{"compound": "amorphous Ga-Zn-O with Ga:Zn = 5:1", "system": "O atom (bonded to 3 Ga; 2.96 Å from the defect) at an O vacancy (charge +2; the missing O was bonded to 3 Ga; nearest metals Ga at 1.9 Å, Ga at 2.6 Å, Ga at 2.8 Å, Ga at 3.0 Å and Ga at 3.0 Å)", "method": "DFT-r2SCAN", "remark": "such values missed their lab check; a learned potential made the glass; includes a lasting rearrangement of the glass", "C_Q (e²qQ/h) of ¹⁷O [MHz]": 4.37, "EFG asymmetry parameter η": 0.58}
{"compound": "amorphous Ga-Zn-O with Ga:Zn = 1:5", "system": "O atom (bonded to 4 Zn; 2.24 Å from the defect) at an O vacancy holding two H (charge +2; as one H on metal and a hydroxyl; the missing O was bonded to 1 Ga and 3 Zn; nearest metals Ga at 1.7 Å, Zn at 2.1 Å, Zn at 2.1 Å, Zn at 2.3 Å and Zn at 3.4 Å)", "method": "DFT-r2SCAN", "remark": "such values missed their lab check; a learned potential made the glass; the sign means little, as η is near 1", "C_Q (e²qQ/h) of ¹⁷O [MHz]": 2.26, "EFG asymmetry parameter η": 0.91}
{"compound": "amorphous In-Zn-O with In:Zn = 2:1", "system": "O atom (bonded to 3 In and 2 Zn at 1.98 to 2.53 Å), sample 6, generated by quenching, no defect introduced", "method": "LAK on r2SCAN geometries", "remark": "such values missed their lab check; a learned potential made the glass", "C_Q (e²qQ/h) of ¹⁷O [MHz]": -1.98}
{"compound": "amorphous In-Zn oxide (In:Zn = 1:1)", "system": "O atom (bonded to 3 In and 1 Zn; 3.05 Å from the defect) at an O vacancy (charge 0; the missing O was bonded to 2 In and 2 Zn; nearest metals Zn at 1.7 Å, In at 1.8 Å, In at 2.1 Å, Zn at 2.3 Å and Zn at 3.0 Å)", "method": "HSE06 on r2SCAN geometries", "remark": "such values missed their lab check; a learned potential made the glass", "C_Q (e²qQ/h) of ¹⁷O [MHz]": -3.37}
{"compound": "amorphous In-Ga-O with In:Ga = 2:1", "system": "O atom (bonded to 2 In and 1 Ga; 3.98 Å from the defect) at an O vacancy holding one H (charge +1; as H on metal; the missing O was bonded to 2 In and 2 Ga; nearest metals Ga at 1.8 Å, Ga at 2.6 Å, In at 2.7 Å, Ga at 3.5 Å and Ga at 3.5 Å)", "method": "HSE06 on r2SCAN geometries", "remark": "such values missed their lab check; a learned potential made the glass; includes a lasting rearrangement of the glass", "C_Q (e²qQ/h) of ¹⁷O [MHz]": 5.33}
{"compound": "amorphous mixed oxide of indium, gallium and zinc in the atomic proportions 10:1:1", "system": "O atom (bonded to 4 In at 2.18 to 2.24 Å), sample 7, generated by quenching, no defect introduced", "method": "r2SCAN with semicore states", "remark": "such values missed their lab check; a learned potential made the glass", "C_Q (e²qQ/h) of ¹⁷O [MHz]": -3.58}
{"compound": "amorphous In-Ga-Zn oxide (In:Ga:Zn = 1:3:6)", "system": "O atom (bonded to 1 In and 3 Zn; 2.63 Å from the defect) at an O vacancy holding two H (charge 0; as two H on metals; the missing O was bonded to 3 In and 1 Zn; nearest metals Zn at 2.3 Å, In at 2.3 Å, In at 2.4 Å, In at 2.5 Å and In at 3.0 Å)", "method": "HSE06 on r2SCAN geometries", "remark": "such values missed their lab check; a learned potential made the glass", "C_Q (e²qQ/h) of ¹⁷O [MHz]": -2.83}
{"compound": "amorphous mixed oxide of indium, gallium and zinc in the atomic proportions 5:1:6", "system": "O atom (of a hydroxyl; neighbours Zn at 2.01 Å (which has 4 O), In at 2.21 Å (6 O), In at 2.22 Å (6 O); H at 0.984 Å; 0.98 Å from the defect) at interstitial H (charge +1; as a hydroxyl; nearest metals Zn at 2.4 Å, Ga at 2.5 Å, In at 2.7 Å, In at 2.7 Å and In at 3.0 Å)", "method": "DFT-r2SCAN", "remark": "such values missed their lab check; a learned potential made the glass; includes a lasting rearrangement of the glass", "C_Q (e²qQ/h) of ¹⁷O [MHz]": -5.21, "EFG asymmetry parameter η": 0.11}
{"compound": "amorphous Ga-Zn-O with Ga:Zn = 2:1", "system": "O atom (bonded to 3 Ga; 3.81 Å from the defect) at an O vacancy (charge +2; the missing O was bonded to 2 Ga and 1 Zn; nearest metals Zn at 2.6 Å, Zn at 3.0 Å, Ga at 3.1 Å, Ga at 3.2 Å and Ga at 3.6 Å)", "method": "HSE06 on r2SCAN geometries", "remark": "such values missed their lab check; a learned potential made the glass", "C_Q (e²qQ/h) of ¹⁷O [MHz]": 5.57}
{"compound": "amorphous mixed oxide of indium, gallium and zinc in the atomic proportions 2:1:2", "system": "O atom (bonded to 2 In, 1 Ga and 1 Zn at 1.85 to 2.56 Å), sample 7, generated by quenching, no defect introduced", "method": "LAK on r2SCAN geometries", "remark": "such values missed their lab check; a learned potential made the glass", "C_Q (e²qQ/h) of ¹⁷O [MHz]": 3.14}
{"compound": "amorphous In-Ga-O with In:Ga = 1:5", "system": "O atom (bonded to 3 Ga; 3.00 Å from the defect) at an O vacancy holding two H (charge 0; as two H on metals; the missing O was bonded to 1 In and 2 Ga; nearest metals Ga at 2.0 Å, In at 2.0 Å, Ga at 2.4 Å, Ga at 3.0 Å and Ga at 3.2 Å)", "method": "LAK on r2SCAN geometries", "remark": "such values missed their lab check; a learned potential made the glass", "C_Q (e²qQ/h) of ¹⁷O [MHz]": 5.19}
{"compound": "amorphous In-Zn-O with In:Zn = 1:5", "system": "O atom (bonded to 1 In and 3 Zn at 1.93 to 2.10 Å), sample 6, generated by quenching, no defect introduced", "method": "r2SCAN with semicore states", "remark": "such values missed their lab check; a learned potential made the glass", "C_Q (e²qQ/h) of ¹⁷O [MHz]": 2.51}
{"compound": "amorphous Ga-Zn-O with Ga:Zn = 1:1", "system": "O atom (bonded to 2 Ga and 1 Zn; 2.73 Å from the defect) at interstitial H (charge +1; as a hydroxyl; nearest metals Zn at 2.4 Å, Ga at 2.4 Å, Zn at 2.4 Å, Ga at 2.6 Å and Zn at 3.0 Å)", "method": "LAK on r2SCAN geometries", "remark": "such values missed their lab check; a learned potential made the glass; the sign means little, as η is near 1", "C_Q (e²qQ/h) of ¹⁷O [MHz]": -4.56}
{"compound": "amorphous In-Ga-Zn oxide (In:Ga:Zn = 1:1:4)", "system": "O atom (bonded to 1 Ga and 3 Zn; 2.74 Å from the defect) at interstitial H (charge -1; as H on metal; nearest metals Zn at 1.6 Å, Zn at 1.8 Å, Zn at 2.7 Å, Zn at 3.0 Å and Ga at 3.1 Å)", "method": "DFT-r2SCAN", "remark": "such values missed their lab check; a learned potential made the glass; usually not the lowest form at this charge", "C_Q (e²qQ/h) of ¹⁷O [MHz]": -2.79, "EFG asymmetry parameter η": 0.84}
{"compound": "amorphous mixed oxide of indium, gallium and zinc in the atomic proportions 3:2:1", "system": "O atom (bonded to 1 In, 1 Ga and 2 Zn; 3.35 Å from the defect) at interstitial H (charge -1; as H on metal; nearest metals Zn at 1.7 Å, In at 2.0 Å, Ga at 3.0 Å, In at 3.3 Å and Zn at 3.4 Å)", "method": "LAK on r2SCAN geometries", "remark": "such values missed their lab check; a learned potential made the glass; usually not the lowest form at this charge; includes a lasting rearrangement of the glass", "C_Q (e²qQ/h) of ¹⁷O [MHz]": -1.84}
{"compound": "amorphous mixed oxide of indium, gallium and zinc in the atomic proportions 1:1:2", "system": "O atom (bonded to 3 Zn; to 1 In and 3 Zn without the defect; 3.26 Å from the defect) at an O vacancy holding one H (charge +1; as H on metal; the missing O was bonded to 1 Ga and 3 Zn; nearest metals Zn at 1.8 Å, Zn at 1.8 Å, Zn at 2.2 Å, Ga at 2.7 Å and Zn at 3.3 Å)", "method": "LAK on r2SCAN geometries", "remark": "such values missed their lab check; a learned potential made the glass", "C_Q (e²qQ/h) of ¹⁷O [MHz]": 1.46}
{"compound": "amorphous In-Zn-O with In:Zn = 1:2", "system": "O atom (bonded to 1 In and 3 Zn; 2.61 Å from the defect) at interstitial H (charge +1; as a hydroxyl; nearest metals Zn at 2.4 Å, Zn at 2.5 Å, In at 2.7 Å, In at 2.7 Å and Zn at 3.0 Å)", "method": "LAK on r2SCAN geometries", "remark": "such values missed their lab check; a learned potential made the glass", "C_Q (e²qQ/h) of ¹⁷O [MHz]": 3.19}
{"compound": "amorphous Ga-Zn-O with Ga:Zn = 1:2", "system": "O atom (bonded to 2 Ga and 2 Zn; 3.10 Å from the defect) at interstitial H (charge -1; as a hydroxyl; nearest metals Zn at 2.5 Å, Zn at 2.6 Å, Ga at 2.7 Å, Zn at 2.7 Å and Ga at 2.7 Å)", "method": "DFT-r2SCAN", "remark": "such values missed their lab check; a learned potential made the glass; metals trap two of the electrons, and in HSE06 such forms are almost never as stable as charge +1; includes a lasting rearrangement of the glass", "C_Q (e²qQ/h) of ¹⁷O [MHz]": 4.09, "EFG asymmetry parameter η": 0.30}
{"compound": "amorphous In-Ga oxide (In:Ga = 1:1)", "system": "O atom (bonded to 1 In and 2 Ga; 3.56 Å from the defect) at an O vacancy holding two H (charge 0; as two H on metals; the missing O was bonded to 3 In and 1 Ga; nearest metals In at 1.9 Å, In at 2.1 Å, Ga at 2.4 Å, In at 2.5 Å and In at 3.9 Å)", "method": "DFT-r2SCAN", "remark": "such values missed their lab check; a learned potential made the glass", "C_Q (e²qQ/h) of ¹⁷O [MHz]": 4.92, "EFG asymmetry parameter η": 0.32}
{"compound": "amorphous mixed oxide of indium, gallium and zinc in the atomic proportions 4:1:1", "system": "O atom (bonded to 2 In and 1 Zn at 2.01 to 2.06 Å), sample 6, generated by quenching, no defect introduced", "method": "LAK on r2SCAN geometries", "remark": "such values missed their lab check; a learned potential made the glass; the sign means little, as η is near 1", "C_Q (e²qQ/h) of ¹⁷O [MHz]": -5.27}
{"compound": "amorphous InGaZnO4", "system": "O atom (bonded to 1 Ga and 2 Zn; 2.66 Å from the defect) at an O vacancy holding one H (charge -1; as H on metal; the missing O was bonded to 1 In, 1 Ga and 1 Zn; nearest metals Zn at 1.7 Å, In at 1.9 Å, Ga at 2.3 Å, Ga at 2.6 Å and Ga at 3.1 Å)", "method": "HSE06 on r2SCAN geometries", "remark": "such values missed their lab check; a learned potential made the glass; it may ionize in a larger cell; metals trap two of the electrons, and in HSE06 such forms are almost never as stable as charge +1", "C_Q (e²qQ/h) of ¹⁷O [MHz]": 4.63}
{"compound": "amorphous In-Zn-O with In:Zn = 5:1", "system": "O atom (bonded to 4 In; 2.25 Å from the defect) at an O vacancy (charge 0; the missing O was bonded to 3 In; nearest metals In at 1.6 Å, In at 1.7 Å, In at 2.0 Å and In at 3.8 Å)", "method": "HSE06 on r2SCAN geometries", "remark": "such values missed their lab check; a learned potential made the glass", "C_Q (e²qQ/h) of ¹⁷O [MHz]": -2.12}
{"compound": "amorphous In-Ga-Zn oxide (In:Ga:Zn = 4:2:3)", "system": "O atom (bonded to 2 In and 1 Zn; 3.43 Å from the defect) at an O vacancy holding two H (charge 0; as two H on metals; the missing O was bonded to 1 In, 1 Ga and 2 Zn; nearest metals Ga at 1.6 Å, Zn at 1.9 Å, In at 2.5 Å, Zn at 2.7 Å and Zn at 3.4 Å)", "method": "HSE06 on r2SCAN geometries", "remark": "such values missed their lab check; a learned potential made the glass", "C_Q (e²qQ/h) of ¹⁷O [MHz]": 5.61}
{"compound": "amorphous mixed oxide of indium, gallium and zinc in the atomic proportions 2:1:3", "system": "O atom (bonded to 2 In and 2 Zn; 2.74 Å from the defect) at an O vacancy (charge +2; the missing O was bonded to 2 In and 2 Zn; nearest metals Zn at 2.1 Å, In at 2.3 Å, In at 2.3 Å, Zn at 2.4 Å and Zn at 3.5 Å)", "method": "HSE06 on r2SCAN geometries", "remark": "such values missed their lab check; a learned potential made the glass", "C_Q (e²qQ/h) of ¹⁷O [MHz]": 2.51}